Simulation summary

| Formula | Symmetry | System | Functional | Average lateral strain [%] |
|---|---|---|---|---|
| Li2Co3NbO8 | R-3m | -3% uniaxial strain along [1-100] | DFT-PBE | 0.914 |